amorphous HfO₂ at 6.7 OH·nm⁻² bearing the O-Ru(EtCp)* species left when Ru(EtCp)(dmpd) reacts with O-H* and loses its dmpd ligand as Hdmpd, reaction Ru(EtCp)* + H2 → RuH(EtCp)* + H* (with that H on an atom that held the fragment), 1.19 nm² cell by HSE06-D3(BJ)//r²SCAN+rVV10 (remark: not checked against measurements; one patch of a glass that a learned potential made; the reference surface relaxed to a lower form) => reaction energy (from the separated reactants to the adsorbed products, with the surface annealed) 0.31 eV
(101)-oriented α-cristobalite SiO₂ capped with 4.9 NH₂ per nm² of surface, reaction N-H* + MoOCl4 → N-MoCl4(OH)*, 1.63 nm² cell by ωB97M-V//r²SCAN+rVV10 (remark: not checked against measurements; includes a surface proton's move; other bonds change too; the slab has a lower form; the surface is metastable, as it has a lower form) => reaction energy (from the separated reactants to the adsorbed products) 0.34 eV
pristine TiN(100), reaction MoO2Cl2 → MoO2Cl2* (between the inhibitors) at a full inhibitor layer of isopropanol (bound by iPrOH → C3H7O* + ½ H2; 5.0 per nm²), less one molecule per cell,, 1.78 nm² cell by rev-vdW-DF2//r²SCAN+rVV10 (remark: not checked against measurements) => reaction energy (from the separated reactants to the adsorbed products) -3.31 eV